{"formula": "rock salt silver(I) bromide", "sg": "Fm-3m, #225", "xc": "an optimally tuned hybrid with spin-orbit coupling", "calculated VBM–CBM gap [eV]": 2.82, "measured": "band gap = 2.7 eV (rock-salt)"}